DFT results

formula & space group & method & remark & mixing energy relative to La2ScAlO6 and Bi2ScAlO6 in the I4/m structure [meV atom⁻¹] \\
\hline
tetragonal La3BiSc2Al2O12 & P-4, No. 81 & SevenNet-0 (machine-learned potential) & doubtful: the cell and its end members may not have kept one structure & 1.612 \\